Calculated properties

| Formula | Functional | Remark | Result |
|---|---|---|---|
| amorphous silicon-arsenic-selenium (37 at.% Si, 33 at.% As and 30 at.% Se) | r2SCAN+rVV10 | a learned potential made the glass | harmonic heat capacity (500 K) 0.406 J/(g K); harmonic heat capacity (600 K) 0.411 J/(g K) |
| amorphous Hf51Zr29Y12Ti8 oxide | r2SCAN+rVV10 | a learned potential made the glass | harmonic heat capacity (500 K) 0.403 J/(g K); harmonic heat capacity (600 K) 0.416 J/(g K) |
| a-Ta-Te-O (cation ratio Ta:Te = 27:73) | r2SCAN+rVV10 | a learned potential made the glass | harmonic heat capacity (500 K) 0.398 J/(g K); harmonic heat capacity (600 K) 0.411 J/(g K) |
| amorphous Fe62B24Co7Hf7 | DFT (r2SCAN) | a learned potential made the glass | harmonic heat capacity (100 K) 0.200 J/(g K); harmonic heat capacity (150 K) 0.284 J/(g K); harmonic heat capacity (200 K) 0.337 J/(g K); harmonic heat capacity (250 K) 0.370 J/(g K); harmonic heat capacity (300 K) 0.392 J/(g K); harmonic heat capacity (400 K) 0.418 J/(g K) |
| a-Si-P-Ti-B-O (cation ratio Si:P:Ti:B = 58:16:15:11) | r2SCAN+rVV10 | a learned potential made the glass; the cells have voids | harmonic heat capacity (500 K) 0.952 J/(g K); harmonic heat capacity (600 K) 1.02 J/(g K) |
| a-Nb-Ti-W-Si-O (cation ratio Nb:Ti:W:Si = 44:38:11:7) | r2SCAN+rVV10 | a learned potential made the glass | harmonic heat capacity (100 K) 0.201 J/(g K); harmonic heat capacity (150 K) 0.308 J/(g K); harmonic heat capacity (200 K) 0.392 J/(g K); harmonic heat capacity (250 K) 0.456 J/(g K); harmonic heat capacity (300 K) 0.504 J/(g K); harmonic heat capacity (400 K) 0.569 J/(g K) |
| amorphous As42S58 | r2SCAN+rVV10 | a learned potential made the glass | harmonic heat capacity (100 K) 0.280 J/(g K); harmonic heat capacity (150 K) 0.359 J/(g K); harmonic heat capacity (200 K) 0.406 J/(g K); harmonic heat capacity (250 K) 0.434 J/(g K); harmonic heat capacity (300 K) 0.452 J/(g K); harmonic heat capacity (400 K) 0.471 J/(g K) |
| iron-zirconium-boron metallic glass (77 at.% Fe, 11 at.% Zr and 12 at.% B) | DFT (r2SCAN) | a learned potential made the glass | harmonic heat capacity (100 K) 0.232 J/(g K); harmonic heat capacity (150 K) 0.317 J/(g K); harmonic heat capacity (200 K) 0.365 J/(g K); harmonic heat capacity (250 K) 0.392 J/(g K); harmonic heat capacity (300 K) 0.410 J/(g K); harmonic heat capacity (400 K) 0.430 J/(g K) |
| a-Hf-La-Si-Ti-O (cation ratio Hf:La:Si:Ti = 36:26:26:12) | r2SCAN+rVV10 | a learned potential made the glass | harmonic heat capacity (100 K) 0.155 J/(g K); harmonic heat capacity (150 K) 0.229 J/(g K); harmonic heat capacity (200 K) 0.286 J/(g K); harmonic heat capacity (250 K) 0.329 J/(g K); harmonic heat capacity (300 K) 0.363 J/(g K); harmonic heat capacity (400 K) 0.407 J/(g K) |
| amorphous Ge44Te56 | r2SCAN+rVV10 | a learned potential made the glass | harmonic heat capacity (100 K) 0.190 J/(g K); harmonic heat capacity (150 K) 0.215 J/(g K); harmonic heat capacity (200 K) 0.225 J/(g K); harmonic heat capacity (250 K) 0.231 J/(g K); harmonic heat capacity (300 K) 0.234 J/(g K); harmonic heat capacity (400 K) 0.237 J/(g K) |
| nickel-tungsten-iridium-boron metallic glass (50 at.% Ni, 24 at.% W, 14 at.% Ir and 12 at.% B) | DFT (r2SCAN) | a learned potential made the glass | harmonic heat capacity (500 K) 0.235 J/(g K); harmonic heat capacity (600 K) 0.238 J/(g K) |
| amorphous indium-arsenic-selenium (17 at.% In, 35 at.% As and 48 at.% Se) | r2SCAN+rVV10 | a learned potential made the glass | harmonic heat capacity (100 K) 0.213 J/(g K); harmonic heat capacity (150 K) 0.252 J/(g K); harmonic heat capacity (200 K) 0.270 J/(g K); harmonic heat capacity (250 K) 0.279 J/(g K); harmonic heat capacity (300 K) 0.285 J/(g K); harmonic heat capacity (400 K) 0.291 J/(g K) |
| cobalt-iron-tantalum-boron metallic glass (67 at.% Co, 11 at.% Fe, 10 at.% Ta and 12 at.% B) | DFT (r2SCAN) | a learned potential made the glass; some cells are partly ordered | harmonic heat capacity (500 K) 0.366 J/(g K); harmonic heat capacity (600 K) 0.371 J/(g K) |
| iron-chromium-boron metallic glass (68 at.% Fe, 9 at.% Cr and 23 at.% B) | DFT (r2SCAN) | a learned potential made the glass | harmonic heat capacity (100 K) 0.235 J/(g K); harmonic heat capacity (150 K) 0.337 J/(g K); harmonic heat capacity (200 K) 0.400 J/(g K); harmonic heat capacity (250 K) 0.441 J/(g K); harmonic heat capacity (300 K) 0.468 J/(g K); harmonic heat capacity (400 K) 0.499 J/(g K) |
| cobalt-iron-niobium-silicon metallic glass (50 at.% Co, 21 at.% Fe, 12 at.% Nb and 17 at.% Si) | DFT (r2SCAN) | a learned potential made the glass | harmonic heat capacity (100 K) 0.224 J/(g K); harmonic heat capacity (150 K) 0.309 J/(g K); harmonic heat capacity (200 K) 0.354 J/(g K); harmonic heat capacity (250 K) 0.380 J/(g K); harmonic heat capacity (300 K) 0.396 J/(g K); harmonic heat capacity (400 K) 0.413 J/(g K) |
| amorphous Ta-doped TeO2 (20 cation % Ta) | r2SCAN+rVV10 | a learned potential made the glass | harmonic heat capacity (500 K) 0.405 J/(g K); harmonic heat capacity (600 K) 0.417 J/(g K) |